Calculated properties

Q: What does PET-OMat-S (machine-learned potential) give for Cr substituting for Mo in gamma-MoC (space group P-6m2) (1 in 18)?
A: The substitution energy is 0.7 eV.

Task: estimate the PBEsol result for an aluminum dopant on a gallium site (Al_Ga) in Ca₃Mg₂Ga (space group #12) (on 1 of 6 sublattice sites).
Answer: substitution energy 0.5 eV